Simulation summary

Calculations on tetragonal ordered Zn0.5Cd0.5S (P-4m2) with PBEsol yield an energy of mixing ΔE_mix (reference states: CdS and ZnS, both in space group F-43m) of 15.32 meV/atom.